Computed values

When the NH2* + O* → NH* + OH* step on the (100) surface of Rh is calculated with r2SCAN+rVV10//rev-vdW-DF2 (remark: not checked against measurements), the energy change of the surface reaction, each species adsorbed on its own is -0.23 eV.
When the reaction HCHO* → CH2* + O* on Ir(111) precovered with 1.9 (Cp) per nm² (1.61 nm² cell) is calculated with r2SCAN+rVV10//rev-vdW-DF2 (remark: not checked against measurements; an adsorbed state may be short-lived; the layer has a lower arrangement that the search missed), the energy change of the surface reaction, each species adsorbed on its own is -0.19 eV.
When the reaction O-AlMe(OiPr)* + NH2 → O-AlMe(OCMe2)* + NH3 (hydrogen abstraction by a radical; following O-H* + AlMe2(OiPr) → O-AlMe(OiPr)* + CH4; the grafted Al is bonded to one O and one OH of the surface) on α-cristobalite SiO2(101) slab with 4.9 single Si–OH groups per square nanometer of surface (periodic cell with a 1.63 nm² cross section) is calculated with RPBE//r2SCAN+rVV10 (remark: not checked against measurements), the ΔE from infinitely separated reactants to infinitely separated products for the best of the sites tested is -0.76 eV.
We ran r2SCAN+rVV10//rev-vdW-DF2 on the reaction Hf(NH3)Cp2* → Hf(NH3)(Cp)* + (Cp)* on Hf/N-terminated HfN(100) (remark: this method puts whole depositions too far uphill) and found that its energy change of the surface reaction, each species adsorbed on its own is 0.48 eV.
When H atom transfer from adsorbed CH3C(CH2)NH2 to the Al-terminated NiAl(100) surface, leaving CH2C(CH2)NH2* is calculated with rev-vdW-DF2 (remark: not checked against measurements), the energy change of the surface reaction, each species adsorbed on its own is 0.18 eV.
When the etch step *RuCl3 + *Cl → RuCl4(g) (the Ru is an adatom, and takes Cl from the terrace) on RuAl(110), terrace coverage 1.0 Cl/nm² (lateral cell area of 1.00 nm²) is calculated with RPBE//r2SCAN+rVV10 (remark: not checked against measurements; a structure isn't fully relaxed; its electronic state is in doubt; r2SCAN+rVV10's magnetism here may be an artefact; the open-shell product is less sure), the energy change of reaction through to fully separated products is 3.80 eV and the desorption energy of the gas-phase product from its most stable adsorbed configuration found is 4.20 eV.
When the reaction Cu(Me-amd)* + H* → Cu* + HMe-amd* on Al/Cu-terminated η2-CuAl(001) (axes b < c < a) (HMe-amd: N,N'-dimethylacetamidine, Me-amd: N,N'-dimethylacetamidinate) is calculated with r2SCAN+rVV10//rev-vdW-DF2 (remark: this method puts whole depositions too far uphill), the energy change of the surface reaction, each species adsorbed on its own is 0.39 eV.
When *CHC(C)NH2 → *CHC(C)NH + *H on the Co/Si-terminated CoSi2(110) facet is calculated with optB88-vdW//rev-vdW-DF2 (remark: not checked against measurements), the energy change of the surface reaction, each species adsorbed on its own is -0.38 eV.
When the Ru(0001) surface step CH3CH2OH(a) → CH3CHOH(a) + H(a) (1.9 MeCp/nm² preadsorbed) (simulation cell of 1.59 nm² in the surface plane) is calculated with RPBE//rev-vdW-DF2 (remark: not checked against measurements), the energy change of the surface reaction, each species adsorbed on its own is 0.15 eV.